IrMg4RhSn2 (#187), Co(Rh) defect, 1 in 4
functional: r2SCAN+rVV10
D(E) averaged from about 0.4 eV below to about 0.4 eV above E_F: 0.401 states/eV per atom

CScSeY (#186)
functional: GGA-PBEsol
D(E) averaged from about 0.4 eV below to about 0.4 eV above E_F: 0.116 states/eV per atom

F2HNa (#58), (001) facet, 6.9 Å film
functional: SCAN
CBM depth below vacuum: 1.2 eV

ClOV (#59), 2D sheet, 1 layer
functional: rev-vdW-DF2
E_vac − E_F: 5.4 eV